First-principles data

Br/Si3Ge1/CH3 under 2% compressive strain with a hole density of 5×10¹² cm⁻²
functional: VASP (PBE, rigid bands)
ΔE_g (Stark): -130 meV

H|Si3|NC at +1.5% strain with 16×10¹² holes per cm²
functional: VASP (PBE, rigid bands)
ΔE_g (Stark): -41 meV
gate bias (V_G): -1.52 V
capacitive equivalent thickness: 1.75 nm

H|Si2Ge1|F at −1.7% strain with 15×10¹² electrons per cm²
functional: our DFT code (LDA, rigid bands)
ΔE_g (Stark): -95 meV

Br|Ge1Si1|CH3 at −1% strain with 3.3×10¹² electrons per cm²
functional: VASP (PBE, rigid bands)
ΔE_g (Stark): 71 meV
gate bias (V_G): 0.249 V
capacitive equivalent thickness: 1.61 nm

F|Si1Ge1|F at −3% strain with 20×10¹² holes per cm²
functional: our DFT code (LDA, charged gate)
ΔE_g (Stark): -68 meV

H|Si6|H at +2.1% strain with 25×10¹² holes per cm²
functional: VASP (PBE, rigid bands)
ΔE_g (Stark): -88 meV

CH3|Ge2Si2|CH3 with 5.5×10¹² electrons per cm²
functional: VASP (PBE, rigid bands)
ΔE_g (Stark): 123 meV

H|Ge2Si1|H at −1% strain with 5×10¹² electrons per cm²
functional: r²SCAN
ΔE_g (Stark): 81 meV
gate bias (V_G): 1.64 V
capacitive equivalent thickness: 1.87 nm

Br/Si3/methyl film carrying 1.2×10¹³ electrons/cm²
functional: VASP (PBE, rigid bands)
ΔE_g (Stark): 24 meV
capacitive equivalent thickness: 1.48 nm

F|Ge2|Br at +3% strain with 12.5×10¹² electrons per cm²
functional: r²SCAN
ΔE_g (Stark): -12 meV

Br|Si3|H at +2.3% strain with 16.5×10¹² holes per cm²
functional: VASP (PBE, rigid bands)
ΔE_g (Stark): 37 meV

Br/Si3/H slab with electron doping of 12.5×10¹² cm⁻²
functional: r²SCAN
ΔE_g (Stark): 31 meV
gate bias (V_G): 0.979 V
capacitive equivalent thickness: 1.46 nm

H|Ge2Si3|H at −1.5% strain with 8×10¹² holes per cm²
functional: VASP (PBE, rigid bands)
ΔE_g (Stark): 139 meV

CCH|Si5|H at +2.1% strain with 4×10¹² holes per cm²
functional: our DFT code (LDA, rigid bands)
ΔE_g (Stark): -20 meV
gate bias (V_G): 0.480 V
capacitive equivalent thickness: 2.24 nm

H|Si3|F at +1.2% strain with 15×10¹² electrons per cm²
functional: r²SCAN
ΔE_g (Stark): -55 meV

Br|Si2|Cl at +1% strain with 16.5×10¹² holes per cm²
functional: VASP (PBE, rigid bands)
ΔE_g (Stark): 3 meV

CN|Ge1Si2|CN at +1.5% strain with 6×10¹² holes per cm²
functional: our DFT code (LDA, rigid bands)
ΔE_g (Stark): 75 meV

Cl|Si3|H at +1.5% strain with 16×10¹² electrons per cm²
functional: VASP (PBE, rigid bands)
ΔE_g (Stark): 23 meV
capacitive equivalent thickness: 1.58 nm

H|Si2|Cl at −2.8% strain with 12×10¹² electrons per cm²
functional: Quantum ESPRESSO (PBE, charged gate)
ΔE_g (Stark): -28 meV
capacitive equivalent thickness: 1.65 nm

Br|Si4|Br with 12.5×10¹² holes per cm²
functional: VASP (PBE, rigid bands)
ΔE_g (Stark): -52 meV
gate bias (V_G): -1.57 V
capacitive equivalent thickness: 1.53 nm

Br|Si2|Cl with 12×10¹² electrons per cm²
functional: r²SCAN
ΔE_g (Stark): 2 meV
capacitive equivalent thickness: 1.43 nm

H/Si1Ge3/H slab under 1.7% compressive strain at a sheet electron density of 1.5×10¹³ cm⁻²
functional: our DFT code (LDA, rigid bands)
ΔE_g (Stark): -69 meV

F/Si4/H slab under 1% compressive strain at an electron density of 1.5×10¹³ cm⁻²
functional: VASP (PBE, rigid bands)
ΔE_g (Stark): 32 meV

Cl|Si3Ge1|H at −1.5% strain with 8×10¹² holes per cm²
functional: our DFT code (LDA, rigid bands)
ΔE_g (Stark): -117 meV

Br|Si4|Cl at −1% strain with 22×10¹² holes per cm²
functional: r²SCAN
ΔE_g (Stark): -32 meV
gate bias (V_G): -2.27 V
capacitive equivalent thickness: 1.41 nm

Cl|Si2|H at +2% strain with 20×10¹² electrons per cm²
functional: r²SCAN
ΔE_g (Stark): 20 meV

H|Si2|H at −1% strain with 20×10¹² holes per cm²
functional: r²SCAN
ΔE_g (Stark): -6 meV
gate bias (V_G): -1.92 V
capacitive equivalent thickness: 1.70 nm

Cl/Ge3/H film with a 2D electron concentration of 6×10¹² cm⁻² at a strain of +1%
functional: our DFT code (LDA, rigid bands)
ΔE_g (Stark): 20 meV

H|Si3|Cl at −2.5% strain with 19.5×10¹² electrons per cm²
functional: r²SCAN
ΔE_g (Stark): -47 meV

Br/Si4/H slab at ε = +1.5% and p_2D = 1.6×10¹³ cm⁻²
functional: VASP (PBE, rigid bands)
ΔE_g (Stark): 33 meV
capacitive equivalent thickness: 1.53 nm

Br|Si2|H at −2.5% strain with 25×10¹² electrons per cm²
functional: r²SCAN
ΔE_g (Stark): 23 meV

H/Si2/H slab under 1% compressive strain at an electron density of 1.5×10¹³ cm⁻²
functional: r²SCAN
ΔE_g (Stark): -6 meV
capacitive equivalent thickness: 1.66 nm